Calculated properties

crystal	symmetry	system	functional	electron effective mass m* [mₑ]
Sn₃Si₂GeO₁₂	P2, monoclinic	at 2.5 GPa	r2SCAN	0.40